formula, space group, functional, remark, result
tetragonal CaLaCoO4, P4/mmm, r2SCAN meta-GGA, the magnetic order is undecided, magnetic moment 0.01 μB/atom
L12 TiCo3, -, r2SCAN meta-GGA, -, shear modulus 63 GPa; elastic modulus (E) 172 GPa